DFT results

According to HSE, ScTlF6 (R-3) (remark: doubtful: it relaxed to a cell whose proportions differ from the given one's by over 8%) has a computed direct band gap of 6.453 eV and a directional harmonic mean hole mass ⟨1/m_h*⟩⁻¹ of 1.432 m0. According to HSE, C6H8Cl2N2Ni (P2/c) (at 3 GPa) has a computed direct band gap of 3.662 eV.